Simulation summary

formula, space group, functional, result
orthorhombic NiGaBO₄, #63, r2SCAN+U, band gap pressure coefficient 10.5 meV/GPa; calculated V(dE_g/dV) -2.06 eV; calculated derivative of the smallest direct gap with respect to ln V -1.84 eV; d ln M/d ln V 0.00; inverse volume compressibility 196 GPa
ScPdAl, P-62m, DFT (r2SCAN), Al NQCC (absolute value) 4.29 MHz; Al NQR frequency ν_NQR (highest line) 1.25 MHz
monoclinic Y₆P₂SeS₃, #12, DFT (r2SCAN), "Y 4d electron count per atom (filled states) 2.1; P 3p electron count per atom (filled states) 3.9; phosphorus 3p band centre (filled states only, Fermi level at zero) -3.54 eV; Se 4p electron count per atom (filled states) 4.6; selenium 4p band centre (filled states only, Fermi level at zero) -5.05 eV; S 3p electron count per atom (filled states) 4.7"
monoclinic Tl₃La₂USe₆, #12, r2SCAN+rVV10 shifted to the HSE06 gap, RI at 589 nm (vibration direction 27° from a) 2.51; 589 nm refractive index along an indicatrix axis inclined at 27° to b 2.64; n(589 nm) nearly ⊥ ab 2.92